Calculated properties

Crystal; Space group; Case; Method; Remark; Result
Cu₄AgLi₅; Cmmm; -2.25% [100] uniaxial strain; LDA; -; calculated VBM–CBM gap 0.00 eV
Rh₃Ni₃Sc₂B₄; Cmmm; -; AM05; doubtful: it includes the strain energy of another functional's geometry; energy relative to the composition-weighted average of ScRh₃B₂ and ScNi₃B₂ in their P6/mmm forms 13.35 meV/atom
ordered ZrTiGe₀.₅Si₀.₅; P4mm; -; PBEsol; -; lowest optical-branch frequency at the BZ center (negative for an imaginary mode) 131.3 1/cm
Hg₃Zn₂MgS₅Se; Cm; -; PBEsol; -; m_e* 0.07 m₀